Sc4PN3 [Pm-3m] by HISS (remark: doubtful: the cell and its end members may not have kept one structure) -> excess enthalpy over a mechanical mixture of Fm-3m ScN and Fm-3m ScP 414.8 meV/atom